diffusion Monte Carlo on cohesion (with LDA's fixed nodes, against r²SCAN) predicts that Cs<sub>3</sub>SI in Cmcm, orthorhombic has a diffusion Monte Carlo correction to the cohesive energy of 0.09 eV per atom.

diffusion Monte Carlo on cohesion (with LDA's fixed nodes, against r²SCAN) gives Cs<sub>8</sub>TeSe<sub>3</sub> in I4/mmm, tetragonal a diffusion Monte Carlo correction to the cohesive energy of 0.13 eV per atom.

diffusion Monte Carlo on cohesion (with LDA's fixed nodes, against r²SCAN) predicts that Si<sub>2</sub>OI<sub>6</sub> in R-3, rhombohedral has a diffusion Monte Carlo correction to the cohesive energy of 0.06 eV per atom.

diffusion Monte Carlo on cohesion (with LDA's fixed nodes, against r²SCAN) predicts that SrSiAs<sub>2</sub> in I-42d, tetragonal has a diffusion Monte Carlo correction to the cohesive energy of -0.06 eV per atom.

diffusion Monte Carlo on cohesion (with LDA's fixed nodes, against r²SCAN+rVV10) gives alpha-arsenic telluride in C2/m, monoclinic a diffusion Monte Carlo correction to the cohesive energy of -0.14 eV per atom.

diffusion Monte Carlo on cohesion (with LDA's fixed nodes, against r²SCAN+rVV10) predicts that T2-MgAl<sub>2</sub>C<sub>2</sub> in P-3m1, trigonal has a diffusion Monte Carlo correction to the cohesive energy of -0.22 eV per atom.

diffusion Monte Carlo on cohesion (with LDA's fixed nodes, against r²SCAN) predicts that Mg<sub>3</sub>B<sub>6</sub>C<sub>8</sub> in C2/c, monoclinic has a diffusion Monte Carlo correction to the cohesive energy of -0.11 eV per atom.

diffusion Monte Carlo on cohesion (with LDA's fixed nodes, against r²SCAN) predicts that antiperovskite Mg<sub>3</sub>SbN has a diffusion Monte Carlo correction to the cohesive energy of -0.14 eV per atom.